Simulation summary

We ran PBEsol on Ti3AlN2 (P63/mmc) and found that its volume is 11.7 Å³/atom.
When In4AlP3Sb2 (Imm2) (at 2 GPa) is calculated with PET-MAD-S 1.6 (machine-learned potential), the volume is 27.1 Å³/atom.
We ran PBEsol on TaZn (P4/nmm) and found that its volume is 16.3 Å³/atom.
We ran PBEsol on LuRuZn4 (F-43m) and found that its volume is 14.6 Å³/atom.
When AgAu4La (F-43m) is calculated with PBEsol, the volume is 19.8 Å³/atom.
When IrNiZn6 (Pmm2) is calculated with r2SCAN, the volume is 13.2 Å³/atom.
When Ca3HfMoO7 (I4mm) is calculated with MACE-MPA-0 (machine-learned potential), the volume is 13.8 Å³/atom.
When CsTaCl3 (P63/mmc) is calculated with MACE-MPA-0 (machine-learned potential), the volume is 27.8 Å³/atom.